DFT-PBEsol gives the band of the bend of OH bonded to two Hf (the 3rd highest in wavenumber of 4 such; 3 modes per cell) at the reacting site after the step O-H* + MoO2Cl2 → O-MoO2Cl* + HCl on hydroxylated monoclinic HfO2(001), with 7.6 bridging OH per nm² (1.1 nm² cell) (remark: not checked against measurements; the product may have lower forms) an infrared intensity I⊥ (per cell, field perpendicular to the surface plane) of 0.5 km/mol.
rev-vdW-DF2 predicts that the band of the Ge-H stretch of GeH bonded to three Si (one mode per cell) at the reacting site after the step H2O(g) → OH* + H* (at neighbouring atoms of two dimers in one row (bare Ge and bare Ge)) on clean Si(001)-(2×1) surface (supercell cross-section 2.4 nm²) (remark: not checked against measurements; the product may have lower forms) has an infrared intensity I⊥ (per cell, field perpendicular to the surface plane) of 17 km/mol.
DFT-PBEsol predicts that the band of the antisymmetric deformation of CH3 bonded to Al and Ir (the higher in wavenumber of 2 such; one mode per cell) at the reacting site before the step Cl* + AlMe2* → AlMe2Cl (earlier: AlMe2Cl monomer dissociates at its bond to Cl) on bare (111)-oriented Ir (supercell cross-section 1.0 nm²) (remark: not checked against measurements) has an infrared intensity I⊥ (per cell, field perpendicular to the surface plane) of 0.1 km/mol.
r2SCAN+rVV10 predicts that the band of the Ga-O stretch of OH bonded to Ga (the lower in wavenumber of 2 such; one mode per cell) at the reacting site before the step O-H* + SiMe3(NMe2) → O-SiMe3* + HNMe2 on amorphous InGaZnO4 with 6.9 OH per nm² (1.2 nm² cell) (remark: not checked against measurements; one small patch, and a learned potential made the glass) has an infrared intensity I⊥ (per cell, field perpendicular to the surface plane) of 22 km/mol.